DFT results

We ran vdW-DF3-opt1 on Zn₃CdSSe₂Te (Ima2, No. 46) (remark: doubtful: it includes the strain energy of another functional's geometry) and found that its mixing enthalpy with respect to Amm2 Cd₄SSe₂Te and Amm2 Zn₄SSe₂Te is 12.39 meV atom⁻¹.
When Zn₅Cd₃S₂Se₄Te₂ (Cm, No. 8) is calculated with r²SCAN+rVV10 (remark: doubtful: it includes the strain energy of another functional's geometry), the mixing enthalpy with respect to Amm2 Cd₄SSe₂Te and Amm2 Zn₄SSe₂Te is 19.04 meV atom⁻¹.
We ran B3LYP on ZnCd7S2Se4Te2 (Imm2) (remark: doubtful: it includes the strain energy of another functional's geometry) and found that its mixing enthalpy with respect to Amm2 Cd₄SSe₂Te and Amm2 Zn₄SSe₂Te is 21.32 meV atom⁻¹.